Computed values

Within DFT (PBEsol), ordered HgS0.75Se0.25 [Pmn21] (remark: without LO-TO splitting) is found to have a highest Γ-point phonon frequency of 275 cm-1.

Ge2 N4 Sn1 [R3m] was studied in DFT-LDA, where its theoretical minimum direct band gap equals 1.037 eV.